Calculated properties

crystal & symmetry & system & method & remark & CBM depth below vacuum [eV] \\
\hline
tetragonal GeO & P4/nmm & 2D slab, 1 layer & r²SCAN+rVV10 & - & 3.24 \\
(110) tetragonal LaB$_5$C surface & P4mm & 5.9 Å film & DFT (LDA) & - & 4.84 \\
Hg4ZnS5 & R3m & (11-20) surface, 6.2 Å film & HSE06+D4 & - & 4.38 \\
trigonal MgAl$_2$H$_8$ & P$\bar{3}$m1 & 2D slab, 2 layers & SCAN & - & 2.90 \\
beta-GaS & P63/mmc & sheet, 3 layers & DFT-PBE & - & 3.95 \\
(100) monoclinic MgGeO$_3$ surface & C2/m & 6.2 Å film & revPBE & - & 3.89 \\
(11$\bar{2}$0) hexagonal K$_2$CdZnBi$_2$ surface & P$\bar{6}$m2 & 4.8 Å film & DFT-PBE & - & 2.52 \\
Ga2AlP2As & P3m1 & (11-20) surface, 5.9 Å film & DFT (r2SCAN) & - & 4.94 \\
monoclinic WSSe & Cm & 2D slab, 1 layer & DFT (LDA) & doubtful & 3.87 \\
(100) orthorhombic InGa$_2$N$_3$ surface & Cmc2$_1$ & 9.9 Å film & TPSS & - & 4.72 \\
(10$\bar{1}$0) wurtzite Si$_{0.5}$Ge$_{0.5}$ surface & P6$_3$mc & 13.6 Å film, hydrogen-capped & DFT-PBEsol & - & 3.69 \\
GaTe & - & neutral Ga on the Te site (Ga$_{\mathrm{Te}}$) in a sheet, 36-atom cell & hybrid DFT (HSE06) & doubtful & 4.66 \\